DFT results

Calculations on diamond-cubic Ge with PBEsol (partly with r²SCAN force constants) (remark: the host's gap nearly or wholly closes in this functional) yield a highest phonon frequency ν_max of 8.71 THz, a directionally averaged slow transverse sound velocity of 2.67 km/s, an orientation-averaged fast shear wave velocity of 3.04 km/s and a direction-averaged v_LA of 5.04 km/s.
Calculations on Ge–Si bond cleavage in GeHF₂-SiH₃ (a cluster model of SiGe) by HF in aqueous solution (3 further explicit waters, etchant at 1 mol/L, direct path with no adduct) with ωB97M-V/SMD//B3LYP-D4 (remark: this method missed its lab check) yield a relative Gibbs energy of the pre-reactive complex (25 °C, separated reactants as zero) of 19.9 kJ mol⁻¹, a transition-state free energy at 25 °C for germanium–fluorine bond formation, germanium–silicon bond cleavage and 3 hydrogen transfers, referenced to infinitely separated reactants of 186.1 kJ mol⁻¹ and a Gibbs free energy of the product complex relative to the separated reactants at 25 °C of -1.2 kJ mol⁻¹.
Calculations on the reaction aniline → C6H6N* + H* (by C-H scission) on clean (101̄0) facet of Ru (0.92 nm² cell, gas at 10 Pa) with transition-state theory on r²SCAN+rVV10 (remark: this method missed its lab check on sticking probabilities; assumes that the H is carried off; r2SCAN+rVV10's magnetism here may be an artefact) yield a log10 of the site-normalised net rate (s⁻¹) at 150 °C, parallel reactions not considered of 4.4, a log10 of the site-normalised net rate (s⁻¹) at 250 °C, parallel reactions not considered of 4.4, a log10 of the site-normalised net rate (s⁻¹) at 350 °C, parallel reactions not considered of 4.3 and a log10 of the site-normalised net rate (s⁻¹) at 450 °C, parallel reactions not considered of 4.3.
With r²SCAN+rVV10, we obtain for an isolated W adatom on clean Ta-terminated θ-TaN(0001) (remark: this method missed its lab check on metal adatoms; the program warned about an electronic state; the slab's magnetism may be an artefact) an energy change on adsorbing an isolated atom on the surface (negative if bound) of -6.482 eV.
With r²SCAN, we obtain for HfO₂:Dy (Pca2₁, 12.5% cation-site substitution, 3.12% of O sites vacant for charge balance) (stress-free, one quasi-random Hf28Dy4O62 cell, uniform polarization reversal with oxygen crossing the cation planes, through Pbcm) (remark: not checked against measurements) a switching barrier E_b of 189.2 meV per formula unit, an energy of the switched state relative to the initial state, with the dopant sites unchanged of 24.6 meV per formula unit and a ferroelectric polarization P_s along c, half of the total reversal 2P_s of 70.1 μC/cm².
Calculations on the fragmentation of an isolated Nb(SH)₅ molecule into Nb(SH)₄⁻ and SH upon electron attachment with PBE0-D3(BJ)//ωB97X-D3(BJ) (remark: not checked against measurements; a ground state's spin is unsure) yield a thermochemical onset at 0 K of 0.18 eV.
Calculations on Co(CH₂CHCH₂)(CO) on Co/Si-terminated CoSi₂(110) with r²SCAN+rVV10//rev-vdW-DF2 (remark: the same calculation in rev-vdW-DF2 missed its lab check) yield a formation energy taking Co(s), CH₄(g), H₂O(g) and H₂(g) as the reference states of 3.94 eV.
Calculations on an O atom (bonded to C and Ni; one of 2 alike) of gaseous bis(1-dimethylamino-2-methyl-2-propoxo)nickel (Ni(dmamp)2) (isolated molecule) with RPBE ΔSCF on r²SCAN+rVV10 geometries (remark: its lab check passed, but lacked some of these elements) yield an O 1s ionization potential (IP, relative to vacuum, aligned to one experimental line) of 534.93 eV and an O 1s BE shift from O with 2 bonded H neighbors in H₂O vapor of -4.97 eV.
With r²SCAN, we obtain for Al replacing Co at the coincidence heterointerface of CoAl(110) and the Si-terminated (111) face of 3C-SiC (one antisite atom per 0.90 nm², matched at 8:11 surface cells, rotated by 12.4°, SiC strained by 3.1% and -3.3%) (remark: not checked against measurements; an idealized interface, with no sites tried inside the SiC; the host has moments that may be an artifact; may not be fully relaxed; the interface was relaxed in a higher electronic state) a surface segregation energy of an antisite defect in bulk CoAl to the CoAl fracture surface, negative if bound of -1.90 eV.
With RPBE, we obtain for a lone Ru adatom on the Ag-alloyed Mo(110) surface, with Ag in 25% of top-layer sites (remark: not checked against measurements; the adatom is metastable, as it's lower once it enters or rearranges the surface; the added element's arrangement is assumed) a lowest-barrier direction's hop activation energy of 1.687 eV and a barrier for replacement of a surface-layer atom by the adatom (exchange process) of 1.115 eV.
With HSE06-D3//r²SCAN+rVV10, we obtain for SiMe3F adsorbed on Si(100)-(2×1), with one OH and one H on each dimer, and every OH on the same side of the row (coverage 0.85 per nm², intact) (remark: not checked against measurements) an adsorption energy E_ads (negative = exothermic) of -0.49 eV.
With HSE06 on r²SCAN geometries, we obtain for an O atom (bonded to 1 In and 2 Ga; 3.69 Å from the defect) at an O vacancy (charge +2; the missing O was bonded to 2 In and 1 Zn; nearest metals In at 2.2 Å, In at 2.4 Å, Zn at 2.6 Å, Zn at 3.7 Å and Zn at 3.7 Å) in low-density a-InGaZnO₄ model with ρ = 5.53 g·cm⁻³ (remark: such values missed their lab check; a learned potential made the glass) an electric quadrupole coupling constant C_Q of the O-17 nucleus of 6.16 MHz.
Calculations on one Ar atom in amorphous-phase Si₂N₂O (at one cell's bottleneck, in a ring of 5 Si, 4 N and 1 O atoms, centred 2.05 Å from the nearest atom of the undisturbed glass, closest contact Ar to Si 2.43 Å) with rev-vdW-DF2 on r²SCAN+rVV10 geometries (remark: not checked against measurements; a learned potential made the glass) yield a gas permeation barrier, taken as the maximum insertion energy along the easiest path through the glass with respect to the free gas of 4.67 eV and a diffusion barrier (highest point on the lowest-barrier path through the glass, relative to the lowest-energy site) of 4.06 eV.
Calculations on ScRuSi [Pnma, No. 62] (r2SCAN structure, axes b < a < c) with HSE06 + Boltzmann transport with a constant relaxation time (remark: the same calculation in r2SCAN missed its lab check on Hall coefficients for a constant mean free path; so anisotropic that a polycrystal's value can lie far from the mean) yield a low-field Hall coefficient R_0 for H ∥ a at T = 295 K of 0.464 ×10⁻¹⁰ m³/C, a low-field Hall coefficient R_0 for H ∥ b at T = 295 K of 4.32 ×10⁻¹⁰ m³/C, an ordinary weak-field Hall coefficient at 295 K with the field along the c axis (negative for electron-like carriers) of 3.06 ×10⁻¹⁰ m³/C and a direction-averaged ordinary low-field Hall coefficient R_H at 295 K (negative for electrons) of 2.61 ×10⁻¹⁰ m³/C.
With scalar-relativistic r²SCAN, we obtain for a neutral N atom interacting with a neutral Ni atom in vacuum (lowest electronic state found, relative to the separate atoms) (remark: not checked against measurements) an interaction potential at an internuclear distance of 0.9 Å of 32.78 eV, an interaction potential at an internuclear distance of 1 Å of 17.57 eV, an interaction potential at an internuclear distance of 1.1 Å of 8.296 eV, an interaction potential at an internuclear distance of 1.2 Å of 2.745 eV, an interaction potential at an internuclear distance of 1.3 Å of -0.398 eV and an interaction potential at an internuclear distance of 1.4 Å of -2.010 eV.
Calculations on the elementary step AlH₃I* + ScI₂* → AlH₂I* + ScHI₂* on Al/Sc-terminated Al₃Sc(111) with harmonic transition-state theory on rev-vdW-DF2 (remark: this method missed its lab check on barriers; the barrier may be too low, as DFT didn't follow the whole path) yield a log10 of the backward rate constant in site⁻¹ s⁻¹ at 300 °C and unit coverages of 7.1.
Calculations on an O atom (bonded to 2 In and 2 Zn; to 1 In and 2 Zn without the defect; 2.61 Å from the defect) at an O vacancy holding one H (charge +1; as H on metal; the missing O was bonded to 3 In and 1 Zn; nearest metals Zn at 1.6 Å, In at 2.1 Å, In at 2.6 Å, Zn at 3.0 Å and In at 3.0 Å) in amorphous In-Ga-Zn oxide (In:Ga:Zn = 5:1:3) with r²SCAN (remark: not checked against measurements; a learned potential made the glass; without the cell's charged background, about 0.2 eV higher per unit of positive charge; with the core hole its sign may differ) yield an initial-state ΔBE(O 1s) vs. the O mean in the defect-free film of -0.18 eV and an initial-state O 1s core-level shift (CLS) from the same atom's binding energy in the pristine structure of 0.17 eV.
Calculations on the band of the scissor of SiH2 bonded to two Si (mixed with the scissor of SiH2 bonded to Si; one mode per cell) at the reacting site after the step Si2H6(g) → Si2H5* + H* (at the two atoms of one dimer (bare Si and bare Si)) on clean Si0.75Ge0.25(001)-2×1 (2.4 nm² cell) with r²SCAN+rVV10 (remark: not checked against measurements; this method's intensities are noisy on Si and Ge, and weak ones by twofold or more; the product may have lower forms) yield an IR intensity per cell from the dynamic dipole normal to the surface of 44 km/mol.
With LAK on r²SCAN geometries, we obtain for an O atom (bonded to 1 In and 3 Zn; 3.88 Å from the defect) at an O vacancy holding two H (charge +2; as one H on metal and a hydroxyl; the missing O was bonded to 3 In and 1 Zn; nearest metals Zn at 2.1 Å, In at 2.1 Å, In at 2.2 Å, In at 2.7 Å and Zn at 2.8 Å) in amorphous indium-zinc oxide (1:3 In:Zn) (remark: such values missed their lab check; a learned potential made the glass) an electric quadrupole coupling constant C_Q of the O-17 nucleus of -2.77 MHz.
With HSE06-D3(BJ)//r²SCAN+rVV10, we obtain for the ligand transfer F* + Al(CH3)3 → CH3* + AlF(CH3)2, which hands CH3 to a top Al atom (originally bonded to 3 O and 3 F) on fluorine-passivated α-Al₂O₃(0001) with 15.3 fluorine atoms per nm² (1.37 nm² cell) (remark: not checked against measurements) an initial-state adsorption energy E_ads (negative values indicate binding) of -0.49 eV and an E_rxn for the most stable form of the surface found, isolated reactants to isolated products of 0.75 eV.
Calculations on a single H2O inserted into amorphous In-Ga-Zn oxide (4:1:1 cation ratio) as an intact molecule or an OH pair (at a site beside a void where it rests at charge 0 as two hydroxyls, with O bonded to In at 2.25 Å, In at 2.28 Å, In at 2.46 Å, and O bonded to In at 2.30 Å, In at 2.36 Å, In at 2.43 Å, In at 2.55 Å, Fermi level at the conduction band minimum, against water vapour) with r²SCAN (remark: a learned potential made the glass; not checked against measurements, and a related check on crystals missed; without dispersion; one site in one model) yield a formation energy in charge state 0 of -1.50 eV.
With r²SCAN on HSE06 geometries, we obtain for the Hf-vacancy pair (Hf_{Si}–Vac_{O}) in quartz (SiO₂) [P3₂21, No. 154] (charge +1, spin 1/2, about C1 symmetry, nucleus: O with 2 Si at 1.59 to 1.64 Å, 1.59 Å from the atom with the most spin) (remark: this charge is never the stable one) a ¹⁷O quadrupole coupling constant of -4.85 MHz and a spin-up minus spin-down electron count in the atom's Voronoi cell of 0.067 electrons.
With r²SCAN, we obtain for interstitial hydrogen near the interfaces of Si₃N₄ with the two polar faces of Al₀.₂₅Ga₀.₇₅N (1.2 Å into the Al0.25Ga0.75N from interface 1, the metal face, (0001), of Al0.25Ga0.75N against Si3N4, bonded to 1 N at charge +1, bonded to 2 Al + 1 Ga at charge -1, Fermi level at the VBM of Al0.25Ga0.75N, against H2 molecules) (remark: one site in one model; the H stays a proton, with its electrons on the stack's own atoms; not checked against measurements) a defect formation energy in charge state 0 of 2.63 eV.
With PBEsol on rescaled r²SCAN geometries, we obtain for a freestanding [010]-oriented nanowire, 0.75 nm in diameter, of RhSi [Pnma, No. 62] (10 atoms per repeat, as Rh5Si5) (remark: functionals differ widely on its moments; its moments gain little, and may vanish with more k-points) a density of states at the Fermi level of 0.589 states/(eV atom).